DFT results

single hydrogen atom at an oxygen vacancy site in amorphous In-Ga-Zn oxide, cation ratio In:Ga:Zn = 1:4:1 by DD-PBE0 (remark: a learned potential made the glass; not checked against measurements; some of its traps are shallow in r2SCAN, and may ionise in a larger cell) -> standard deviation of the (+1/-1) charge transition level over sites 0.25 eV, site-to-site standard deviation of the +1/-1 thermodynamic transition level, allowing any energy-lowering hop in each charge state 0.25 eV
O interstitial in amorphous In-Ga-O (In:Ga = 1:2) by r²SCAN (remark: a learned potential made the glass; not checked against measurements, and a related check on crystals missed) -> standard deviation of the (0/-2) charge transition level over sites 0.18 eV, std. dev. among sites of the 0/-2 transition energy level w.r.t. the VBM 0.20 eV
O-vacancy defect in a-InGaZnO₄ cooled at 270 K ps⁻¹ by r²SCAN (remark: a learned potential made the glass; not checked against measurements; the RPA puts such levels lower in energy; some of its traps are shallow in r2SCAN, and may ionise in a larger cell) -> standard deviation of the (+2/0) charge transition level over sites 0.35 eV, site-to-site standard deviation of the +2/0 thermodynamic transition level, allowing any energy-lowering hop in each charge state 0.35 eV, standard deviation over sites of the +2/0 transition level, both charges at one site 0.30 eV
hydrogen interstitial defect in amorphous In-Ga-Zn oxide of metal composition In:Ga:Zn = 2:1:1 by HISS (remark: a learned potential made the glass; not checked against measurements) -> std. dev. among sites of the +1/-1 transition energy level (only hydride sites kept for q = -1) 0.19 eV
H interstitial in amorphous In-Ga-O (In:Ga = 2:1) by HISS (remark: a learned potential made the glass; not checked against measurements) -> std. dev. among sites of the +1/-1 transition energy level (only hydride sites kept for q = -1) 0.24 eV
an O vacancy holding one H in amorphous In-Ga-Zn oxide (In:Ga:Zn = 4:2:3) by HSE06 (relaxed in HSE06) (remark: a learned potential made the glass; not checked against measurements; the RPA puts such levels lower in energy; leaves out sites that trap nothing; some of its traps are shallow in r2SCAN, and may ionise in a larger cell) -> standard deviation of the (+1/-1) charge transition level over sites 0.24 eV, site-to-site standard deviation of the +1/-1 thermodynamic transition level, allowing any energy-lowering hop in each charge state 0.19 eV
V_O defect in amorphous In-Ga-Zn oxide, In/Ga/Zn = 2/1/2 by DD-PBE0 (remark: a learned potential made the glass; not checked against measurements; leaves out sites that trap nothing; some of its traps are shallow in r2SCAN, and may ionise in a larger cell) -> standard deviation of the (+2/0) charge transition level over sites 0.40 eV, site-to-site standard deviation of the +2/0 thermodynamic transition level, allowing any energy-lowering hop in each charge state 0.40 eV, standard deviation over sites of the +2/0 transition level, both charges at one site 0.30 eV
O-site F dopant in amorphous InGaZnO (In/Ga/Zn = 1/3/6) by HSE06 (remark: a learned potential made the glass; not checked against measurements; some of its traps are shallow in r2SCAN, and may ionise in a larger cell) -> standard deviation of the (+1/-1) charge transition level over sites 0.17 eV
hydrogen interstitial defect in amorphous In-Ga-Zn oxide of metal composition In:Ga:Zn = 2:3:1 by HISS (remark: a learned potential made the glass; not checked against measurements) -> std. dev. among sites of the +1/-1 transition energy level (only hydride sites kept for q = -1) 0.27 eV
substitutional chlorine impurity (Cl_O) in an amorphous oxide of In and Zn in the atomic ratio 1:2 by r²SCAN (remark: a learned potential made the glass; not checked against measurements; some of its traps are shallow in r2SCAN, and may ionise in a larger cell) -> standard deviation of the (+1/-1) charge transition level over sites 0.44 eV
interstitial H in amorphous In-Zn oxide (In:Zn = 1:1) by r²SCAN (remark: a learned potential made the glass; not checked against measurements; the RPA puts such levels lower in energy; some of its traps are shallow in r2SCAN, and may ionise in a larger cell) -> standard deviation of the (+1/-1) charge transition level over sites 0.25 eV, site-to-site standard deviation of the +1/-1 thermodynamic transition level, allowing any energy-lowering hop in each charge state 0.25 eV, std. dev. among sites of the +1/-1 transition energy level (only hydride sites kept for q = -1) 0.18 eV
O-site F dopant in amorphous InGaZnO (In/Ga/Zn = 1/1/4) by HSE06 (relaxed in HSE06) (remark: a learned potential made the glass; not checked against measurements; some of its traps are shallow in r2SCAN, and may ionise in a larger cell) -> standard deviation of the (+1/-1) charge transition level over sites 0.27 eV
substitutional chlorine impurity (Cl_O) in an amorphous oxide of In and Zn in the atomic ratio 5:1 by DD-PBE0 (remark: a learned potential made the glass; not checked against measurements; some sites trap no further electrons; some of its traps are shallow in r2SCAN, and may ionise in a larger cell) -> standard deviation of the (+1/-1) charge transition level over sites 0.23 eV
O-site F dopant in amorphous InGaZnO (In/Ga/Zn = 2/1/3) by HISS (remark: a learned potential made the glass; not checked against measurements; some of its traps are shallow in r2SCAN, and may ionise in a larger cell) -> standard deviation of the (+1/-1) charge transition level over sites 0.38 eV
interstitial O in amorphous In-Ga oxide (In:Ga = 3:1) by r²SCAN (remark: a learned potential made the glass; not checked against measurements, and a related check on crystals missed) -> standard deviation of the (0/-2) charge transition level over sites 0.14 eV, std. dev. among sites of the 0/-2 transition energy level w.r.t. the VBM 0.12 eV
O-site Cl dopant in amorphous InGaZnO (In/Ga/Zn = 3/2/1) by DD-PBE0 (remark: a learned potential made the glass; not checked against measurements; some of its traps are shallow in r2SCAN, and may ionise in a larger cell) -> standard deviation of the (+1/-1) charge transition level over sites 0.35 eV
oxygen vacancy in amorphous gallium–zinc oxide (Ga:Zn atomic ratio 1:5) by DD-PBE0 (remark: a learned potential made the glass; not checked against measurements) -> standard deviation of the (+2/0) charge transition level over sites 0.34 eV, site-to-site standard deviation of the +2/0 thermodynamic transition level, allowing any energy-lowering hop in each charge state 0.28 eV, standard deviation over sites of the +2/0 transition level, both charges at one site 0.32 eV
V_O defect in amorphous In-Ga-Zn oxide, In/Ga/Zn = 3/1/1 by HSE06 (relaxed in HSE06) (remark: a learned potential made the glass; not checked against measurements; the RPA puts such levels lower in energy; leaves out sites that trap nothing; some of its traps are shallow in r2SCAN, and may ionise in a larger cell) -> standard deviation of the (+2/0) charge transition level over sites 0.33 eV, site-to-site standard deviation of the +2/0 thermodynamic transition level, allowing any energy-lowering hop in each charge state 0.29 eV, standard deviation over sites of the +2/0 transition level, both charges at one site 0.34 eV
hydrogen interstitial defect in amorphous In-Ga-Zn oxide of metal composition In:Ga:Zn = 1:1:2 by HISS (remark: a learned potential made the glass; not checked against measurements) -> std. dev. among sites of the +1/-1 transition energy level (only hydride sites kept for q = -1) 0.22 eV